DFT results

At the r2SCAN level, a (210)-oriented surface of Ni$_4$TiGeO$_8$ in F-43m (remark: may be polar) shows a surface energy per unit area of 1.67 J/m^2. At the r2SCAN level, the (001) surface of CaAg2GeSe4 in P-42m shows a surface energy per unit area of 0.14 J/m^2. At the r2SCAN level, a (112)-oriented surface of Fe$_3$Ir$_4$ in C2/m shows a surface energy per unit area of 2.27 J/m^2. At the r2SCAN level, the (20-1) surface of HfWO4 in C2/m shows a surface energy per unit area of 1.08 J/m^2. According to r2SCAN, a (131)-oriented surface of TiNb$_2$C$_2$ in C2/m has a surface energy per unit area of 2.13 J/m^2. According to r2SCAN+rVV10, a (012)-oriented surface of C$_{11}$H$_{15}$BF$_2$ in P-1 has a surface energy per unit area of 0.13 J/m^2. According to r2SCAN+rVV10, a (101)-oriented surface of AgInTeSe in I2$_1$2$_1$2$_1$ has a surface energy per unit area of 0.43 J/m^2. At the r2SCAN+rVV10 level, a (100)-oriented surface of hillite Ca$_2$Zn(PO$_4$)$_2$·2H$_2$O shows a surface energy per unit area of 0.76 J/m^2. At the r2SCAN level, a (001)-oriented surface of Ag$_2$CdGeTe$_4$ in I-4 shows a surface energy per unit area of 0.36 J/m^2. According to r2SCAN, a (120)-oriented surface of SrCoRuO$_5$ in P2$_1$/c has a surface energy per unit area of 0.64 J/m^2. According to r2SCAN, a (11-20)-oriented surface of TiTa$_2$Fe$_8$Al in P3m1 has a surface energy per unit area of 2.63 J/m^2. According to r2SCAN, a (10-12)-oriented surface of HfZr$_2$Rh$_3$ in P-3m1 has a surface energy per unit area of 1.48 J/m^2.